Computed values

S3 Se2 Te1 Zr3 (P3m1), (0001) plane strained biaxially by +0.8% by HSE06+D3(BJ) → near-Fermi-level density of states (DOS, window half-width ≈ 0.2 eV) 0.132 states/eV per atom
Ti3Sn (Pm-3m), on the lattice of Sc3Sn by rSCAN → near-Fermi-level density of states (DOS, window half-width ≈ 0.2 eV) 0.896 states/eV per atom, average Fermi velocity 2.831 10⁵ m/s, degree of spin polarisation around E_F -13.84 %, highest spin moment of any atom 1.046 Bohr magnetons
Fe2 O3 Pr2 Se2 (I4/mmm) by SOGGA → near-Fermi-level density of states (DOS, window half-width ≈ 0.2 eV) 2.549 states/eV per atom, degree of spin polarisation around E_F 73.60 %, highest spin moment of any atom 3.032 Bohr magnetons
Co1 Pd1 (P3m1) by r2SCAN → near-Fermi-level density of states (DOS, window half-width ≈ 0.2 eV) 0.754 states/eV per atom, average Fermi velocity 4.020 10⁵ m/s, degree of spin polarisation around E_F -64.93 %, highest spin moment of any atom 2.113 Bohr magnetons [measured: Co1 Pd1 (phase not stated): ordered moment 1.97 μB (for Co, neutron diffraction)]
Fe2TeSeS2 (Pm) by MS2 → near-Fermi-level density of states (DOS, window half-width ≈ 0.2 eV) 0.113 states/eV per atom
Co2 Nb1 Pt1 (P4/mmm), lattice fixed to that of VCo₂Pt by r2SCAN → near-Fermi-level density of states (DOS, window half-width ≈ 0.2 eV) 0.298 states/eV per atom, average Fermi velocity 3.982 10⁵ m/s, degree of spin polarisation around E_F -57.37 %, Voigt–Reuss–Hill shear modulus 168.5 GPa, VRH Young's modulus 430.5 GPa, single-crystal elastic constant C11 521.0 GPa
AlB2-type vanadium diboride (P6/mmm) by HSE06 → near-Fermi-level density of states (DOS, window half-width ≈ 0.2 eV) 0.300 states/eV per atom, average Fermi velocity 6.261 10⁵ m/s, Voigt–Reuss–Hill shear modulus 273.3 GPa, VRH Young's modulus 635.5 GPa, single-crystal elastic constant C11 759.9 GPa, single-crystal elastic constant C12 127.6 GPa [measured: Young's modulus 510 GPa]
Co2 In2 Pd1 Pt1 (P3m1) by HSE12s (remark: doubtful: the cells may differ in a second way, such as a distortion that only some of them made, so their differences needn't come from the stated change) → near-Fermi-level density of states (DOS, window half-width ≈ 0.2 eV) 0.298 states/eV per atom, degree of spin polarisation around E_F -4.45 %, highest spin moment of any atom 2.036 Bohr magnetons